Calculated properties

According to transition-state theory on ωB97M-V//r²SCAN+rVV10 (no better than guessing on published processes), the initial uptake of HfI4 with no inhibitor on NH2/NH-terminated a-Si3N4 (4.3 and 4.3 nm⁻², respectively) versus OH-terminated a-SiO2 (4.1 nm⁻²) (10 Pa precursor partial pressure) (remark: r2SCAN+rVV10 missed its lab check on sticking probabilities; first steps on ideal surfaces, not a film's selectivity; one patch of a glass that a learned potential made; the reference surface relaxed to a lower form; the slab has a lower form; this approach missed its lab check on selectivity; uptake on Si3N4 may be too high) has a log10 of the ratio of the uptake rate on Si3N4 to that on SiO2 at 150 °C of 0.0, a log10 of the ratio of the uptake rate on Si3N4 to that on SiO2 at 250 °C of 0.0 and a log10 of the ratio of the uptake rate on Si3N4 to that on SiO2 at 350 °C of 0.0.